Experiment gives S (Fddd) a bulk modulus of 7.8 GPa (298 K). When S (Pm-3m) is calculated with DFT (PBEsol), the bulk modulus is 95 GPa. We ran PET-OMAD-S (machine-learned potential) on ordered TiSi0.5Ge1.5 (C2, No. 5) and found that its volume is 15.1 Å³/atom. When the As_Te defect in rock-salt SnTe (1 in 16) is calculated with DFT (PBEsol), the lattice constant a is 6.247 Å, the mean distance from the doped site to its 6 nearest neighbours is 2.945 Å and the change in volume per atom is -2.119 %. When the (101) face of L10 PdZn (P4/mmm, No. 123) (17.7 Å film) is calculated with PET-MAD-S 1.6 (machine-learned potential), the surface energy is 1.24 J/m2. When the O_i[0] defect in NbSiC2 (R3m, No. 160) (28-atom cell, from the pure elements) is calculated with r2SCAN meta-GGA, the formation energy is -1.43 eV. We ran DFT (PBE) on the (010) face of SnSi2CGe2 (Cm, No. 8) (5.5 Å film) and found that its work function is 4.44 eV. When the Cd_As[0] defect in Pd5CdAs (P4/mmm, No. 123) (28-atom cell) is calculated with r2SCAN meta-GGA, the mean outward shift of the defect site's first shell of neighbours is 0.120 Å and the largest shift of a host atom is 0.121 Å. We ran PET-OMAD-S (machine-learned potential) on Ba4Zn2Bi3Sb (Cm, No. 8) and found that its volume is 36.1 Å³/atom.